Computed values

## LiPuAs$_2$ in Pm, monoclinic
r²SCAN results
Pu 6d orbital occupancy per atom: 2.3
Pu 5f orbital occupancy per atom: 5.3
centre of gravity of the occupied Pu 5f states with respect to the Fermi energy: -1.13 eV
As 4s orbital occupancy per atom: 1.5
centre of gravity of the occupied As 4s states with respect to the Fermi energy: -10.41 eV
As 4p orbital occupancy per atom: 3.6